Simulation summary

## Rb4KTlCd2Ga2Se8 (P21)
HSE results
formation energy: -1.03 eV/atom

## Ba2CuUO6 (I4/m)
r2SCAN+U results
volume: 14.9 Å³/atom

## CaGe(BF4)Cl3 (R-3)
HSE results
theoretical band gap: 5.11 eV

## La2HgO4 (P-3m1), temperature: 300
r²SCAN results
lattice thermal conductivity in its best direction at 300 K by the Boltzmann equation in r2SCAN: 6.55 W/(m K)
mean lattice thermal conductivity with one isotope of each element at 300 K by the Boltzmann equation in r2SCAN: 6.19 W/(m K)
share of the heat-carrying phonons' scattering that is by four-phonon collisions at 300 K by the Boltzmann equation in r2SCAN: 5.9 %
free path beyond which half of the heat is carried at 300 K by the Boltzmann equation in r2SCAN: 85.0 nm
lattice thermal conductivity along a at 300 K by the Boltzmann equation in r2SCAN: 6.55 W/(m K)
lattice thermal conductivity along b at 300 K by the Boltzmann equation in r2SCAN: 6.55 W/(m K)

## Ba3Ti3H2O7 (P4/mmm)
r²SCAN results
remark: the magnetic order is undecided
largest atomic moment: 0.56 μB
magnetisation: 0.02 T
size of the spin polarisation at Fermi level: 23 %
lead of parallel spins over the best other order: -3 meV per magnetic atom

## Sc2ZrO5 (Cmcm), temperature: 300
HSE results
lattice thermal conductivity along c at 300 K by the Boltzmann equation in HSE06: 14.92 W/(m K)

## Pr2ZnGe4 (Pnma)
r²SCAN results
width of the hyperbolic range of photon energy: 0.00 eV
chroma C*: 3
lightness L*: 79
redness a*: 1
yellowness b*: 3
least plasma energy over polarisations: 2.21 eV

## FrH (P63/mmc)
r2SCAN with independent particles and HSE06's gap, at 589 nm results
birefringence at 589 nm, if that lies below the direct gap: 0.019
refractive index at 589 nm, if that lies below the direct gap: 1.73